free-standing (112) slab of tetragonal (P42/nmc) Hf$_{0.5}$Zr$_{0.5}$O$_2$ with 12 cation layers, indices in the a, b, c = 3.6, 3.6, 5.2 Å setting, Hf/Zr alternating plane by plane, adsorbate-free by one-shot HSE06 on r2SCAN+rVV10 orbitals and geometries (remark: not checked against measurements; it may have no barrier to the lower form; only metastable; the k-mesh can miss a band edge) => ionization energy averaged over both surfaces 7.26 eV, E$_{ea}$ averaged over the two sides 1.95 eV, calculated band-gap energy (counting any surface states) 5.3 eV
polar o-phase (Pca21) HfO$_2$ (101) film with 6 layers of metal ions and vacuum on both sides, c as polar axis, F⁻ bound to the positive polar surface and F on O sites of the negative one, areal density 1 per 36 Å² each by r2SCAN+rVV10 (remark: the same calculation in HSE06 missed its lab check; the k-mesh can miss a band edge) => bulk-referenced ionization potential of the positively polarized surface 7.33 eV, IP (bulk VBM, P⁻ surface) 7.74 eV
a free-standing (001) film of 2 cation layers cut from polar orthorhombic (Pca21) ZrO2, polar axis c, with 2 H2O taken up on each face and 1 × (H⁺ taken off on the positive face and H⁺ added on the negative face) per 27 Å² cell by one-shot HSE06 on r2SCAN+rVV10 orbitals and geometries (remark: this method missed its lab check; sensitive to the arrangement of H; the k-mesh can miss a band edge) => bulk-referenced ionization potential of the positively polarized surface 6.97 eV, IP (bulk VBM, P⁻ surface) 6.61 eV
freestanding anatase (I41/amd) TiO$_2$ (101) slab with 2 cation layers, clean surface by HSE06 on r2SCAN+rVV10 geometries (remark: this method missed its lab check; the k-mesh can miss a band edge) => ionisation energy from the bulk band edge (mean of both faces) 8.24 eV
(001) slab in vacuum with 6 cation layers cleaved from bulk α-PbO$_2$-type SnO$_2$ (space group Pbcn), indices based on a 4.7 × 5.7 × 5.2 Å unit cell, bare surfaces by one-shot HSE06 on r2SCAN+rVV10 orbitals and geometries (remark: this method missed its lab check; the k-mesh can miss a band edge) => ionisation energy from the bulk band edge (mean of both faces) 9.25 eV
a free-standing (101) film of 6 cation layers cut from tetragonal (P42/nmc) ZrO2, indexed on a 3.6 × 3.6 × 5.2 Å cell, bare, doped with 2 Y for Zr and 1 O vacancy per 45 Å² cell, dopants in the second cation layer by one-shot HSE06 on r2SCAN+rVV10 orbitals and geometries (remark: not checked against measurements; the k-mesh can miss a band edge) => IE (dopant-side face) 6.85 eV, energy from the valence band maximum to the vacuum level at the far face 7.89 eV, surface electron affinity on the side of the slab closer to the dopants 1.49 eV, electron affinity of the far surface 2.52 eV, calculated band-gap energy (counting any surface states) 5.4 eV
free-standing (11-20) film of 3 cation layers cut from hexagonal (P-3m1) La2O3, indices based on a 3.9 × 3.9 × 6.1 Å unit cell, bare surfaces by HSE06 on r2SCAN+rVV10 geometries (remark: this method missed its lab check; the k-mesh can miss a band edge) => ionisation energy from the bulk band edge (mean of both faces) 5.05 eV
freestanding (001)-oriented film of θ-phase Al$_2$O$_3$ (C2/m, 6 cation layers thick), Miller indices referred to a 11.8 × 2.9 × 5.6 Å cell, under -2% biaxial strain, clean surfaces by one-shot HSE06 on r2SCAN+rVV10 orbitals and geometries (remark: this method missed its lab check; the k-mesh can miss a band edge) => ionisation energy from the bulk band edge (mean of both faces) 8.02 eV
a free-standing (101) film of 6 cation layers cut from tetragonal (P42/nmc) HfO2, indexed on a 3.6 × 3.6 × 5.2 Å cell, bare, doped with 1 Y for Hf and 1 interstitial H per 45 Å² cell, dopants in the outermost cation layer by one-shot HSE06 on r2SCAN+rVV10 orbitals and geometries (remark: not checked against measurements; the doped film is only metastable; the k-mesh can miss a band edge) => IE (dopant-side face) 6.44 eV, energy from the valence band maximum to the vacuum level at the far face 7.91 eV, surface electron affinity on the side of the slab closer to the dopants 0.94 eV, electron affinity of the far surface 2.41 eV, calculated band-gap energy (counting any surface states) 5.5 eV